DFT results

Zr3Mn4Si4 [Immm, #71], (015) surface
functional: r2SCAN
WF: 3.97 eV